At the GGA-PBE level, the Ga8 Pt1 Zn1(010) surface (space group C222, No. 21) (17.3 Å thin film) shows a surface energy of 0.6 J/m².

According to GGA-PBEsol, the (100) surface of SnHfO4 (space group Cmmm) (6.8 Å film) has a surface energy of 0.9 J/m².

At the SevenNet-0 (machine-learned potential) level, the (11-20) surface of InGaAsSb (space group R3m) (8.8 Å film) shows a surface energy of 0.4 J/m².

At the PET-OMAD-S (machine-learned potential) level, the C5 Ta4 Zr1(010) surface (space group Immm, No. 71) (6.8 Å thin film) shows a surface energy of 1.7 J/m².

According to GGA-PBE, the (11-20) surface of InBP2 (space group R3m) (5.5 Å film) has a surface energy of 0.1 J/m².

At the GGA-PBE level, the Ge1 Ni1 Pt1 Si1(010) surface (space group P21/m, No. 11) (7.2 Å thin film) shows a surface energy of 1.4 J/m².

According to PET-OMAD-S (machine-learned potential), the In2 Pt1(110) surface (space group Fm-3m, No. 225) (4.5 Å thin film) has a surface energy of 0.9 J/m².

According to GGA-PBEsol, the H1 Li4 P1(001) surface (space group I41/a, No. 88) (15.1 Å thin film) has a surface energy of 0.7 J/m².

According to GGA-PBE, the Hf1 O4 Zr1(100) surface (space group Pmmn, No. 59) (7.1 Å thin film) (remark: doubtful: it includes the strain energy of another functional's geometry) has a surface energy of 1.1 J/m².

According to GGA-PBE, the (110) surface of tetragonal LaC2 (space group I4/mmm) (8.4 Å film) has a surface energy of 0.5 J/m².

According to GGA-PBEsol, the F6 Hf1 Li2(11-20) surface (space group P-31m, No. 162) (10.1 Å thin film) (remark: doubtful: it includes the strain energy of another functional's geometry) has a surface energy of 0.9 J/m².

According to LDA, the D0a MoNi3(100) surface (6.2 Å thin film) has a surface energy of 2.8 J/m².